First-principles data

Q: What does ωB97M-V/C-PCM//B3LYP-D4 give for the combined attack of HF and H$_3$O⁺ on a Ga(OH)$_2$(H$_2$O)-NHGa(OH)$_2$(H$_2$O) cluster representing GaN with Ga–N bond rupture in aqueous medium (3 further explicit waters, etchant at 1 mol/L, its parts already together, a path on which the metal first binds the new group) (remark: this method missed its lab check; no saddle was found, so a constrained structure stands in for it; includes the metal's uptake of water; the metal may hold too few waters; forms with a further bridge, which can be much lower, were left out)?
A: The ΔG of TS2 vs. separated reactants (Ga–N cleavage, 25 °C) is -21.0 kJ/mol.

Task: estimate the DLPNO-CCSD(T)/CBS//B3LYP-D4 plus ωB97M-V/SMD solvation result for Si-Si bond cleavage in SiH(SiH$_3$)$_2$-SiH$_3$ (a cluster model of silicon) by HF$_2$⁻ in aqueous solution (1 further explicit water, etchant at 1 mol/L, associative path) (remark: this method missed its lab check; no saddle was found, so a constrained structure stands in for it; with so few waters the separated reactants lie too high, so the etchant seems too reactive).
Answer: Gibbs free energy of TS2 (Si–Si bond cleavage) relative to the separated reactants at 25 °C 125.9 kJ/mol

Task: estimate the LC-ωPBE-D3(BJ)/SMD//B3LYP-D4 result for aqueous-phase rupture of the Si–O linkage by the HF$_2$⁻ ion in aluminum silicate modeled as the cluster SiF$_3$-OAl(OH)$_2$(H$_2$O) (3 further explicit waters, etchant at 1 mol/L, associative path) (remark: this method missed its lab check; in ωB97M-V/SMD it lies below a neighboring minimum, so is no barrier from that side; includes the metal's uptake of water; the metal may hold too few waters; forms with a further bridge, which can be much lower, were left out).
Answer: ΔG‡ of TS2 (2 H transfers) measured from the separated reactants at 25 °C -24.5 kJ/mol

Task: estimate the ωB97M-V/C-PCM//B3LYP-D4 result for Ga-As bond breaking by H2O in the water-solvated Ga(OH)$_2$(H$_2$O)-AsH$_2$ cluster model of GaAs (no further explicit waters, etchant at 1 mol/L, hydrolysis) (remark: this method missed its lab check; includes the metal's uptake of water; the metal may hold too few waters).
Answer: ΔG of TS2 vs. separated reactants (Ga–As cleavage, 25 °C) 37.5 kJ/mol

Q: What does ωB97M-V/SMD//B3LYP-D4 give for the aqueous reaction between the OH⁻ anion and SiH(SiH$_3$)$_2$-H (a cluster analogue of silicon) that breaks the Si–H bond (2 further explicit waters, etchant at 1 mol/L, associative path) (remark: this method missed its lab check; no saddle was found, so a constrained structure stands in for it)?
A: The ΔG of TS2 vs. separated reactants (Si–H cleavage, 25 °C) is 52.6 kJ/mol.

Task: estimate the ωB97M-V/C-PCM//B3LYP-D4 result for the aqueous cleavage of the Si-O bond of Si-OH at a corner of the cube Si8O12, whose other corners bear H (a cluster model of SiO2) by water (3 further explicit waters, in pure water, associative path) (remark: this method missed its lab check; in ωB97M-V/SMD it lies below a neighboring minimum, so is no barrier from that side).
Answer: ΔG‡ of TS2 (2 H transfers) measured from the separated reactants at 25 °C 99.9 kJ/mol and TS3 Gibbs energy vs. free reactants (2 H transfers, 25 °C) 97.8 kJ/mol

Task: estimate the LC-ωPBE-D3(BJ)/SMD//B3LYP-D4 result for the aqueous cleavage of the Si-O bond of Si(CH3)(OH)2-OSi(OH)3 (a cluster model of a low-k organosilicate) by HF with H3PO4 (3 further explicit waters, etchant at 1 mol/L, its parts already together, associative path) (remark: this method missed its lab check; in ωB97M-V/SMD it lies below a neighboring minimum, so is no barrier from that side).
Answer: ΔG(TS2, Si–O cleavage + H transfer) vs. separated reactants at 25 °C 54.8 kJ/mol

Q: What does r²SCAN-D4/SMD//B3LYP-D4 give for aqueous-phase scission of the silicon–germanium bond in Si(SiH$_3$)$_2$(OH)-GeH$_3$ (a molecular model for SiGe) by the OH⁻ ion (3 further explicit waters, etchant at 1 mol/L, associative path) (remark: this method missed its lab check; no saddle was found, so a constrained structure stands in for it)?
A: The ΔG of TS2 vs. separated reactants (Si–Ge cleavage, 25 °C) is 5.2 kJ/mol.

Task: estimate the r²SCAN-D4/SMD//B3LYP-D4 result for Si-Br cleavage in Si(SiH$_3$)$_3$-Br by F⁻ (halogen-etched Si cluster model, aqueous) (1 further explicit water, etchant at 1 mol/L, associative path) (remark: this method missed its lab check; no saddle was found, so a constrained structure stands in for it; with so few waters the separated reactants lie too high, so the etchant seems too reactive).
Answer: ΔG of TS2 vs. separated reactants (Si–Br cleavage, 25 °C) -71.2 kJ/mol

Q: What does PBE0-D3(BJ)/SMD//B3LYP-D4 give for the wet-etch step in which HF in water breaks the Si-O bond of the SiO$_2$ cluster model SiF$_3$-OSiH$_3$ (no further explicit waters, etchant at 1 mol/L, associative path) (remark: this method missed its lab check; no saddle was found, so a constrained structure stands in for it; in ωB97M-V/SMD it lies below a neighboring minimum, so is no barrier from that side)?
A: The ΔG of TS2 vs. separated reactants (Si–O cleavage, 25 °C) is 19.4 kJ/mol.

Task: estimate the LC-ωPBE-D3(BJ)/SMD//B3LYP-D4 result for Si cluster model Si(OH)$_3$-Si(SiH$_3$)$_3$ undergoing Si-Si oxidation by aqueous peroxyacetic acid (3 further explicit waters, etchant at 1 mol/L, multistep oxidation) (remark: this method missed its lab check; in ωB97M-V/SMD it lies below a neighboring minimum, so is no barrier from that side).
Answer: Gibbs free energy of the second transition state (H transfer) relative to the separated reactants at 25 °C 59.6 kJ/mol

Q: What does ωB97M-V/C-PCM//B3LYP-D4 give for the aqueous oxidation of the Si-Si bond of Si(AsH2)(SiH3)(OH)-SiH3 (a cluster model of silicon with arsenic) by H2O2 (3 further explicit waters, etchant at 1 mol/L, multistep oxidation) (remark: this method missed its lab check; in ωB97M-V/SMD it lies below a neighboring minimum, so is no barrier from that side)?
A: The Gibbs free energy of the second transition state (H transfer) relative to the separated reactants at 25 °C is 83.4 kJ/mol.

Task: estimate the LC-ωPBE-D3(BJ)/SMD//B3LYP-D4 result for aqueous-phase scission of the silicon–germanium bond in SiH$_3$-GeH$_3$ (a molecular model for SiGe) by the NH$_2$O⁻ ion (3 further explicit waters, etchant at 1 mol/L, associative path) (remark: this method missed its lab check; no saddle was found, so a constrained structure stands in for it).
Answer: ΔG of TS2 vs. separated reactants (Si–Ge cleavage, 25 °C) 36.0 kJ/mol

Q: What does r²SCAN-D4/SMD//B3LYP-D4 give for the aqueous etch step in which H2O, aided by ethylenediamine (en), breaks the Si-O bond of the SiO$_2$ model cluster Si(OSiH$_3$)$_3$-OH (3 further explicit waters, etchant at 1 mol/L, associative path) (remark: this method missed its lab check; in ωB97M-V/SMD it lies below a neighboring minimum, so is no barrier from that side)?
A: The Gibbs free energy of the second transition state (H transfer) relative to the separated reactants at 25 °C is 25.9 kJ/mol.

Task: estimate the LC-ωPBE-D3(BJ)/SMD//B3LYP-D4 result for Si-H bond scission in Si(SiH$_3$)$_2$(OH)-H by OH⁻ and N(CH$_3$)$_4$⁺ in aqueous solution (model of silicon) (3 further explicit waters, etchant at 1 mol/L, its parts already together, associative path) (remark: this method missed its lab check; no saddle was found, so a constrained structure stands in for it).
Answer: ΔG of TS2 vs. separated reactants (Si–H cleavage, 25 °C) 45.1 kJ/mol

Q: What does ωB97M-V/C-PCM//B3LYP-D4 give for aqueous Si–N bond cleavage by F⁻ at a SiF-NH corner site of the Si$_4$(NH)$_6$ cage model of silicon nitride (other corners H-terminated) (3 further explicit waters, etchant at 1 mol/L, associative path) (remark: this method missed its lab check)?
A: The Gibbs free energy of the second transition state (H transfer) relative to the separated reactants at 25 °C is 37.3 kJ/mol and the Gibbs free energy of the third intermediate (adduct) relative to the separated reactants at 25 °C is 37.7 kJ/mol.

Task: estimate the ωB97M-V/C-PCM//B3LYP-D4 result for the aqueous cleavage of the Ga-O bond of Ga(OH)2(H2O)-OZn(OH)(H2O)2 (a cluster model of an oxide of In, Ga, Zn or Sn, such as IGZO or ITO) by oxalic acid (3 further explicit waters, etchant at 1 mol/L, a path on which the metal first binds the new group) (remark: this method missed its lab check; no saddle was found, so a constrained structure stands in for it; in ωB97M-V/SMD it lies below a neighboring minimum, so is no barrier from that side; includes the metal's uptake of water; the metal may hold too few waters; forms with a further bridge, which can be much lower, were left out).
Answer: ΔG$_{TS2}$ relative to the free reactants (Ga-O bond forming, T = 25 °C) -65.0 kJ/mol

Task: estimate the ωB97M-V/C-PCM//B3LYP-D4 result for the aqueous cleavage of the Si-H bond of SiH2(CH3)-H (a cluster model of hydrogen-rich SiC or SiCO) by HF2⁻ (3 further explicit waters, etchant at 1 mol/L, associative path) (remark: this method missed its lab check; in ωB97M-V/SMD it lies below a neighboring minimum, so is no barrier from that side).
Answer: ΔG(separated reactants → TS2) for Si–H bond cleavage with transfer of H at 25 °C 78.5 kJ/mol

Task: estimate the LC-ωPBE-D3(BJ)/SMD//B3LYP-D4 result for Si–O scission in Si(OH)$_3$-OH by HF(aq) (6 further explicit waters, etchant at 1 mol/L, associative path) (remark: this method missed its lab check; in ωB97M-V/SMD it lies below a neighboring minimum, so is no barrier from that side).
Answer: Gibbs free energy of the second transition state (H transfer) relative to the separated reactants at 25 °C 32.5 kJ/mol

Q: What does PBE0-D3(BJ)/SMD//B3LYP-D4 give for the attack of HF$_2$⁻ in water that breaks the Si-Si bond of Si(OSiH$_3$)(SiH$_3$)$_2$-SiH$_3$ (a model cluster for native-oxide-covered silicon) (3 further explicit waters, etchant at 1 mol/L, associative path) (remark: this method missed its lab check; in ωB97M-V/SMD it lies below a neighboring minimum, so is no barrier from that side)?
A: The Gibbs free energy of TS2 (Si–Si bond cleavage) relative to the separated reactants at 25 °C is 83.9 kJ/mol and the TS3 Gibbs energy vs. free reactants (2 H transfers, 25 °C) is 87.9 kJ/mol.

Task: estimate the PBE0-D3(BJ)/SMD//B3LYP-D4 result for the aqueous cleavage of the In-O bond of In(OH)2(H2O)-OGa(OH)2(H2O) (a cluster model of an oxide of In, Ga, Zn or Sn, such as IGZO or ITO) by HF with H3O⁺ (3 further explicit waters, etchant at 1 mol/L, its parts already together, a path on which the metal first binds the new group) (remark: this method missed its lab check; includes the metal's uptake of water; the metal may hold too few waters; forms with a further bridge, which can be much lower, were left out).
Answer: ΔG of TS2 vs. separated reactants (In–O cleavage, 25 °C) -64.6 kJ/mol

Task: estimate the ωB97M-V/SMD//B3LYP-D4 result for the aqueous cleavage of the Si-N bond of Si(OH)3-NHSiH3 (a cluster model of silicon nitride) by water (1 further explicit water, in pure water, associative path) (remark: this method missed its lab check; in ωB97M-V/SMD it lies below a neighboring minimum, so is no barrier from that side).
Answer: ΔG of TS2 vs. separated reactants (Si–N cleavage, 25 °C) 25.1 kJ/mol

Q: What does ωB97M-V/SMD//B3LYP-D4 give for HF attack on the Hf-O bond of the cluster Hf(OH)$_3$-OZr(OH)$_3$ representing doped or mixed HfO$_2$, aqueous phase (3 further explicit waters, etchant at 1 mol/L, a path on which the metal first binds the new group) (remark: this method missed its lab check; includes the metal's uptake of water; the metal may hold too few waters; forms with a further bridge, which can be much lower, were left out)?
A: The ΔG of TS2 vs. separated reactants (Hf–O cleavage, 25 °C) is -87.1 kJ/mol and the free energy of the product complex with respect to the isolated reactants at 25 °C is -104.0 kJ/mol.

Q: What does LC-ωPBE-D3(BJ)/SMD//B3LYP-D4 give for aqueous-phase scission of the germanium–oxygen bond in Ge(OH)$_3$-OGe(OH)$_3$ (a molecular model for GeO$_2$) by the HF$_2$⁻ ion (4 further explicit waters, etchant at 1 mol/L, associative path) (remark: this method missed its lab check; in ωB97M-V/SMD it lies below a neighboring minimum, so is no barrier from that side)?
A: The Gibbs free energy of the second transition state (H transfer) relative to the separated reactants at 25 °C is 9.6 kJ/mol.

Task: estimate the ωB97M-V/C-PCM//B3LYP-D4 result for Ga–As bond oxidation in Ga(OH)$_2$(H$_2$O)-AsH$_2$ (GaAs cluster model) by aqueous H$_2$O$_2$ (6 further explicit waters, etchant at 1 mol/L, multistep oxidation) (remark: this method missed its lab check; probably too high, as this functional overestimates saddles with a long O-O bond; includes the metal's uptake of water; the metal may hold too few waters).
Answer: free energy of the second transition state (formation of the As-O bond, cleavage of the Ga-As and O-O bonds and hydrogen transfer) with respect to the isolated reactants at 25 °C 99.6 kJ/mol

Q: What does LC-ωPBE-D3(BJ)/SMD//B3LYP-D4 give for Si-O cleavage in Si(CF$_3$)(OH)$_2$-OSiH$_3$, a model cluster for a low-k film or a monolayer of silane, by HF(aq) accompanied by H$_3$O⁺ (3 further explicit waters, etchant at 1 mol/L, its parts already together, associative path) (remark: this method missed its lab check; in ωB97M-V/SMD it lies below a neighboring minimum, so is no barrier from that side)?
A: The Gibbs free energy of the second transition state (H transfer) relative to the separated reactants at 25 °C is 25.8 kJ/mol.

Q: What does ωB97M-V/C-PCM//B3LYP-D4 give for HF–H$_3$PO$_4$ mixed-etchant cleavage of the Si-O bond of Si(OH)$_2$F-OH in aqueous solution (3 further explicit waters, etchant at 1 mol/L, its parts already together, associative path) (remark: this method missed its lab check; in ωB97M-V/SMD it lies below a neighboring minimum, so is no barrier from that side)?
A: The Gibbs free energy of the second transition state (H transfer) relative to the separated reactants at 25 °C is 30.8 kJ/mol.

Q: What does PBE0-D3(BJ)/SMD//B3LYP-D4 give for the cleavage of the W–O bond by aqueous Cl⁻ in the WO$_2$(OH)-OWO$_2$OH cluster model of WO$_3$ (3 further explicit waters, etchant at 1 mol/L, a path on which the metal first binds the new group) (remark: this method missed its lab check; no saddle was found, so a constrained structure stands in for it; includes the metal's uptake of water; the metal may hold too few waters; forms with a further bridge, which can be much lower, were left out)?
A: The ΔG of TS2 vs. separated reactants (W–O cleavage, 25 °C) is 3.5 kJ/mol.

Task: estimate the ωB97M-V/SMD//B3LYP-D4 result for aqueous-phase F⁻-induced B–O cleavage of the borosilicate glass model BF$_2$–OSi(OH)$_3$ (3 further explicit waters, etchant at 1 mol/L, associative path) (remark: this method missed its lab check; the vibrations don't confirm a saddle).
Answer: Gibbs energy of the second transition state relative to the separated reactants (B-F forms, B-O breaks and H transfer, 25 °C) 19.7 kJ/mol

Task: estimate the PBE0-D3(BJ)/SMD//B3LYP-D4 result for the wet-etch step in which H$_3$PO$_4$ in water breaks the Sn-O bond of the SnO$_2$ cluster model Sn(OH)$_3$-OSn(OH)$_3$ (2 further explicit waters, etchant at 1 mol/L, a path on which the metal first binds the new group) (remark: this method missed its lab check; no saddle was found, so a constrained structure stands in for it; includes the metal's uptake of water; the metal may hold too few waters; forms with a further bridge, which can be much lower, were left out).
Answer: ΔG$_{TS2}$ relative to the free reactants (Sn-O bond forming, T = 25 °C) -87.1 kJ/mol and Gibbs energy ΔG of the Sn–O bond-breaking transition state TS3 at 25 °C referenced to infinitely separated reactants -55.8 kJ/mol

Q: What does LC-ωPBE-D3(BJ)/SMD//B3LYP-D4 give for the aqueous cleavage of the Si-O bond of Si(OH)F2-OH by two HF (3 further explicit waters, etchant at 1 mol/L, its parts already together, associative path) (remark: this method missed its lab check; in ωB97M-V/SMD it lies below a neighboring minimum, so is no barrier from that side)?
A: The Gibbs free energy of the second transition state (H transfer) relative to the separated reactants at 25 °C is 8.4 kJ/mol.

Q: What does ωB97M-V/SMD//B3LYP-D4 give for the aqueous cleavage of the Si-N bond of Si(NH2)3-NH2 (a cluster model of silicon nitride) by acid hydrolysis with H3O⁺ (6 further explicit waters, etchant at 1 mol/L, associative path) (remark: this method missed its lab check; in ωB97M-V/SMD it lies below a neighboring minimum, so is no barrier from that side)?
A: The Gibbs free energy of the second transition state (H transfer) relative to the separated reactants at 25 °C is -19.6 kJ/mol and the TS3 Gibbs energy vs. free reactants (2 H transfers, 25 °C) is -16.8 kJ/mol.